With DFT-r2SCAN, we obtain for CaHgPb6 (Fm-3m, cubic) an E_compound − E_competing phases of 38 meV per atom and a DOS at the Fermi level of 0.32 per eV per atom.

Calculations on Hg3Ga2Te5Br2 (Amm2, orthorhombic) with r2SCAN+rVV10 yield an E_compound − E_competing phases of 18 meV per atom.

With DFT-r2SCAN, we obtain for NbRh2B2 (P31, trigonal) an E_compound − E_competing phases of -9 meV per atom and a DOS at the Fermi level of 0.45 per eV per atom.

With r2SCAN+D4, we obtain for Li2BiCuI6 (R3, rhombohedral) an E_compound − E_competing phases of 36 meV per atom.

Calculations on YCdSn (I4/mmm, tetragonal) with DFT-r2SCAN yield an E_compound − E_competing phases of -12 meV per atom and a DOS at the Fermi level of 0.27 per eV per atom.

With r2SCAN+rVV10, we obtain for Na2PbCl6 (P312) an E_compound − E_competing phases of 37 meV per atom.

With DFT-r2SCAN, we obtain for LiRhS2 (P-3m1, trigonal) an E_compound − E_competing phases of -13 meV per atom.

With DFT-r2SCAN, we obtain for PtSi2 (Fm-3m, cubic) an E_compound − E_competing phases of 31 meV per atom and a DOS at the Fermi level of 0.25 per eV per atom.